Calculated properties

formula	symmetry	system	theory	remark	result	expt.
the gas-phase ion-pair formation e⁻ + MoCl5(SH) → MoCl4(SH)⁺ (as loosely held pieces) + Cl⁻ + e⁻	-	-	r2SCAN-D4//ωB97X-D3(BJ)	not checked against measurements	thermodynamic energy threshold E_thr at 0 K 5.97 eV	-
bare W(110)	-	reaction SiH2I2 → SiH2I* + I* at a full inhibitor layer of butanethiol (bound by BuSH → C4H9* + S* + ½ H2; 2.7 per nm²), 1.48 nm² cell, gas at 10 Pa	transition-state theory on rev-vdW-DF2//r2SCAN+rVV10	not checked against measurements; from a constrained structure, not a true saddle; other bonds change too; the inhibitors move aside, over an unknown barrier; the top may be a constrained point on the way into the layer; with estimated vibrations	common logarithm of the rate coefficient for the reverse process (per second) at 400 °C -13.8	-
amorphous oxide of In and Ga in the atomic ratio 2:1	-	In atom (bonded to 6 O; to 5 O without the defect; 2.70 Å from the defect) at interstitial H (charge -1; as a hydroxyl; nearest metals Ga at 2.4 Å, In at 2.5 Å, Ga at 2.6 Å, In at 2.6 Å and In at 2.7 Å)	HSE06 on r2SCAN geometries	such values missed their lab check, which had only other elements; a learned potential made the glass; metals trap two of the electrons, and in HSE06 such forms are almost never as stable as charge +1	nuclear quadrupole interaction constant C_Q(¹¹⁵In) 213 MHz	-
bixbyite In₂O₃	Ia3̄	Na-for-In substitution (Na_In), lowest formation energy configuration for each q	DFT-HSE06	not checked against measurements	P_min (q = 0), lowest principal value of the elastic dipole tensor Pij (P > 0 for expansion) -3.5 eV; intermediate eigenvalue of the elastic dipole tensor in charge state 0 (positive for lattice expansion) 3.1 eV; maximum eigenvalue of the elastic dipole tensor Pij for q = 0 (positive = expansive) 9.1 eV	-
amorphous Al₂O₃ surface with an OH density of 7.2 nm⁻²	-	reaction Mo(CO)6 → Mo(CO)5* + CO at a full inhibitor layer of methanethiol (bound by MeSH + OH* → CH3S* + H2O; 4.5 per nm²), less one molecule per cell,, supercell area 1.11 nm², p_gas = 10 Pa	transition-state theory on r2SCAN+rVV10	not checked against measurements; from a constrained structure, not a true saddle; one patch of a glass that a learned potential made; the slab has a lower form; with estimated vibrations	log10 A (s⁻¹), reaction from the adsorbed state, 250 °C 12.2; log10 of the rate constant from the adsorbed state in s⁻¹ at 250 °C -10.5	-
gaseous NH2CH2CH2	-	-	ωB97M-V//ωB97X-D3(BJ)	not checked against measurements	adiabatic ionization energy (AIE) including structural rearrangement of the cation 5.17 eV	-
P on Se's site in free-standing monolayer 1T-ZrSe2	-	-	rev-vdW-DF2	-	equilibrium charge state at midgap -1 e	-
Gd in place of Hf at the 180° domain wall on (010) in polar orthorhombic (Pca21) Hf0.5Zr0.5O2	-	with the tetragonal pattern kept and the polar layers in register, cations ordered in planes that alternate along c, charge -1, defect at (0, 0, 0) of the non-polar parent's cell, one defect per 53 Å² of wall	r2SCAN+rVV10	not checked against measurements; uncorrected for its images' field, which can attract the wall	magnitude of the defect energy difference between the two domains 0.000 eV	-
Pd2In3	P-3m1	-	DFT-r2SCAN	-	unit-cell edge length a 4.562 Å; unit-cell parameter c 5.541 Å	a = 4.535, c = 5.512 Å (D5_13)
amorphous oxide of In and Zn in the atomic ratio 1:5	-	O atom (bonded to 3 Zn; to 4 Zn without the defect; 3.42 Å from the defect) at interstitial H (charge -1; as H on metal; nearest metals Zn at 1.7 Å, Zn at 1.9 Å, In at 2.5 Å, Zn at 2.6 Å and Zn at 2.7 Å)	HSE06 on r2SCAN geometries	such values missed their lab check; a learned potential made the glass; usually not the lowest form at this charge; the sign means little, as η is near 1	C_Q (e²qQ/h) of ¹⁷O 3.62 MHz	-
m-ZrO₂	-	Bi-for-Zr substitution (Bi_Zr), charge +1, atom: Bi with 7 O at 2.08 to 2.33 Å, part of the defect	r2SCAN ΔSCF	such values missed their lab check, which had only other elements; the frozen core may make Bi's shifts too large	Bi 4f core-level shift with respect to Bi_Zr in the -1 charge state 1.35 eV; initial-state term of ΔEB(Bi 4f) (reference: Bi on the Zr site, defect charge -1) 1.62 eV; core-hole screening contribution to the Bi 4f binding-energy shift with respect to substitutional Bi_Zr with charge -1 -0.27 eV	-
amorphous 3:1:2 indium-gallium-zinc oxide	-	O atom (bonded to 3 In; 2.15 Å from the defect) at an O vacancy (charge +2; the missing O was bonded to 1 In and 2 Zn; nearest metals Zn at 2.2 Å, In at 2.6 Å, Zn at 2.9 Å, Zn at 3.2 Å and In at 3.2 Å)	HSE06 on r2SCAN geometries	such values missed their lab check; a learned potential made the glass	C_Q (e²qQ/h) of ¹⁷O 4.84 MHz	-